{"compound": "Sr2CaPbTe4", "space_group": "P2/m, no. 10", "system": "+1.5% [001] uniaxial strain", "method": "PBEsol", "static dielectric constant": 17.3}
{"compound": "Y3LuB4", "space_group": "Cm, no. 8", "method": "HSE06", "formation energy [eV/atom]": -0.44}
{"compound": "CdSiGeO5", "space_group": "C2/c, no. 15", "method": "r2SCAN", "volume [Å³/atom]": 10.6}
{"compound": "Eu2BiSb2", "space_group": "Immm, no. 71", "method": "PBEsol", "remark": "doubtful", "density of states within about 0.2 eV of the Fermi level [states/eV per atom]": 1.818}